Simulation summary

P21/c HfO<sub>2</sub> co-doped with 12.5% Gd and 6.25% Ge on the cation sublattice, charge-compensated by vacancies on 3.12% of O sites (stress-free, one quasi-random Hf26Gd4Ge2O62 cell) was studied in GGA-PBEsol (remark: not checked against measurements; a more distorted form of the stress-free monoclinic phase is lower), where its smallest pseudocubic lattice constant equals 5.135 Å, its median of the three pseudocubic lattice parameters equals 5.168 Å and its max(a<sub>pc</sub>, b<sub>pc</sub>, c<sub>pc</sub>) equals 5.340 Å.
Within GGA-PBEsol, Al/Ce co-doped o-HfO<sub>2</sub> (nonpolar Pbcn, 12.5 cation% Al, 6.25 cation% Ce, 3.12% of O sites vacant for charge compensation) (stress-free, one quasi-random Hf26Al4Ce2O62 cell) (remark: not checked against measurements) is found to have a smallest pseudocubic lattice constant of 4.913 Å, a median of the three pseudocubic lattice parameters of 5.166 Å and a max(a<sub>pc</sub>, b<sub>pc</sub>, c<sub>pc</sub>) of 5.584 Å.
Within GGA-PBEsol, vacancy-compensated Ba-doped Hf<sub>0.5</sub>Zr<sub>0.5</sub>O<sub>2</sub> (monoclinic, P21/c) with 6.25% Ba on cation sites and 3.12% vacancies on O sites (clamped to the polar phase's (111) plane at -2% biaxial strain, in its own lowest orientation, one quasi-random Hf15Zr15Ba2O62 cell) (remark: not checked against measurements) is found to have a smallest pseudocubic lattice constant of 5.124 Å, a median of the three pseudocubic lattice parameters of 5.126 Å and a max(a<sub>pc</sub>, b<sub>pc</sub>, c<sub>pc</sub>) of 5.349 Å.
Within HSE, the tetragonal (P42/nmc) phase of ZrO<sub>2</sub> doped with Sm on 6.25% of cation sites, with 1.56% of the O sites vacant for charge compensation (stress-free, one quasi-random Zr30Sm2O63 cell) (remark: not checked against measurements) is found to have a smallest pseudocubic lattice constant of 5.099 Å, a median of the three pseudocubic lattice parameters of 5.109 Å and a max(a<sub>pc</sub>, b<sub>pc</sub>, c<sub>pc</sub>) of 5.191 Å.
In-substituted Pbca ZrO<sub>2</sub> (antipolar orthorhombic), In/(all cations) = 6.25%, compensating O vacancy site fraction = 1.56% (stress-free, one quasi-random Zr30In2O63 cell) was studied in r²SCAN+rVV10 (remark: not checked against measurements), where its smallest pseudocubic lattice constant equals 5.039 Å, its median of the three pseudocubic lattice parameters equals 5.103 Å and its max(a<sub>pc</sub>, b<sub>pc</sub>, c<sub>pc</sub>) equals 5.260 Å.
Within GGA-PBEsol, monoclinic (P21/c) HfO2 with Sn on 6.25% of the cation sites (stress-free, one quasi-random Hf30Sn2O64 cell) (remark: not checked against measurements) is found to have a smallest pseudocubic lattice constant of 5.099 Å, a median of the three pseudocubic lattice parameters of 5.171 Å and a max(a<sub>pc</sub>, b<sub>pc</sub>, c<sub>pc</sub>) of 5.280 Å.
tetragonal (P42/nmc) Hf0.75Zr0.25O2 with uncompensated vacancies on 1.56% of the O sites (stress-free, one quasi-random Hf24Zr8O63 cell) was studied in GGA-PBEsol (remark: not checked against measurements), where its smallest pseudocubic lattice constant equals 5.049 Å, its median of the three pseudocubic lattice parameters equals 5.049 Å and its max(a<sub>pc</sub>, b<sub>pc</sub>, c<sub>pc</sub>) equals 5.166 Å.
antipolar ZrO<sub>2</sub> (orthorhombic, Pbca, No. 61) with an overall Ge cation-site occupancy of 12.5% and dopants filling consecutive cation planes in sequence parallel to the polar phase's ac plane (stress-free, Zr28Ge4O64 cell) was studied in r²SCAN (remark: not checked against measurements), where its smallest pseudocubic lattice constant equals 5.018 Å, its median of the three pseudocubic lattice parameters equals 5.078 Å and its max(a<sub>pc</sub>, b<sub>pc</sub>, c<sub>pc</sub>) equals 5.239 Å.
Within r²SCAN, Gd-substituted Pbca ZrO<sub>2</sub> (antipolar orthorhombic), Gd/(all cations) = 6.25%, compensating O vacancy site fraction = 1.56% (clamped to the polar phase's (001) plane at 0% biaxial strain, in its own lowest orientation, one quasi-random Zr30Gd2O63 cell) (remark: not checked against measurements) is found to have a smallest pseudocubic lattice constant of 5.074 Å, a median of the three pseudocubic lattice parameters of 5.099 Å and a max(a<sub>pc</sub>, b<sub>pc</sub>, c<sub>pc</sub>) of 5.292 Å.
Within LDA, vacancy-compensated Er-doped HfO<sub>2</sub> (monoclinic, P21/c) with 12.5% Er on cation sites and 3.12% vacancies on O sites (stress-free, one quasi-random Hf28Er4O62 cell) (remark: not checked against measurements) is found to have a smallest pseudocubic lattice constant of 5.097 Å, a median of the three pseudocubic lattice parameters of 5.151 Å and a max(a<sub>pc</sub>, b<sub>pc</sub>, c<sub>pc</sub>) of 5.248 Å.
m-phase ZrO<sub>2</sub> (P21/c), Mo dopant at 6.25% of cation sites, compensating cation vacancies at 3.12% of cation sites (stress-free, one quasi-random Zr29Mo2O64 cell) was studied in LDA (remark: not checked against measurements), where its smallest pseudocubic lattice constant equals 5.073 Å, its median of the three pseudocubic lattice parameters equals 5.173 Å and its max(a<sub>pc</sub>, b<sub>pc</sub>, c<sub>pc</sub>) equals 5.205 Å.
P21/c ZrO<sub>2</sub> with 12.5% of the cations replaced by Te (stress-free, one quasi-random Zr28Te4O64 cell) was studied in HSE (remark: not checked against measurements), where its smallest pseudocubic lattice constant equals 5.188 Å, its median of the three pseudocubic lattice parameters equals 5.206 Å and its max(a<sub>pc</sub>, b<sub>pc</sub>, c<sub>pc</sub>) equals 5.381 Å.